First-principles data

When Mg on In's site next to interstitial H in zinc-blende InP [F-43m] (charge 0, C3v symmetry, local vibrational mode: the 8th highest of 8, 2-fold degenerate, in a phonon gap) is calculated with r²SCAN (remark: the cell may be too small), the normalised kinetic energy distribution (KED) weight of the In atom contributing 3rd most to the mode out of 6 nearby is 0.06, the fractional contribution of a nearby indium atom to the kinetic energy of the mode (4th highest of 6 such contributions) is 0.05, the fractional contribution of a nearby indium atom to the kinetic energy of the mode (5th highest of 6 such contributions) is 0.04, the fractional contribution of a nearby indium atom to the kinetic energy of the mode (6th highest of 6 such contributions) is 0.04 and the fractional contribution of the defect's hydrogen atom to the kinetic energy of the mode is 0.02.
When nitrogen incorporated on the oxygen sublattice adjacent to silicon incorporated on the yttrium sublattice in cubic Y2O3 (charge +4, C1 symmetry, local vibrational mode: the 4th highest of 6) is calculated with r²SCAN, the fraction of the mode's kinetic energy on one O atom 1.65 Å from the defect Si atom is 0.43, the fraction of the mode's kinetic energy on one O atom 1.63 Å from the defect Si atom is 0.19, the fractional contribution of the defect's silicon atom to the kinetic energy of the mode is 0.14, the fraction of the mode's kinetic energy on one O atom 1.62 Å from the defect Si atom is 0.14 and the fractional contribution of the defect's nitrogen atom to the kinetic energy of the mode is 0.06.